Simulation summary

We ran transition-state theory on HSE06-D3(BJ)//r2SCAN+rVV10 on the reaction OH* + phenol → OPh* + H2O on amorphous SiO2 with 4.1 OH/nm² (surface cell area 1.45 nm², p = 10 Pa) (remark: r2SCAN+rVV10 missed its lab check on sticking probabilities; one patch of a glass that a learned potential made; the adsorbed and transition states count from slightly different forms of the surface; the slab has a lower form) and found that its log10(net TOF / s⁻¹) at 150 °C, without competing reactions is -4.8, its log10(net TOF / s⁻¹) at 250 °C, without competing reactions is -3.8, its log10(net TOF / s⁻¹) at 350 °C, without competing reactions is -3.3 and its log10(net TOF / s⁻¹) at 450 °C, without competing reactions is -2.9.